1. Y7ScIn4N12 (space group I4/mmm): HSEsol (remark: doubtful: it includes the strain energy of another functional's geometry) ΔH$_{mix}$ relative to Sc$_2$InN$_3$ (P4/mmm) and Y$_2$InN$_3$ (P4/mmm) 17.38 meV/atom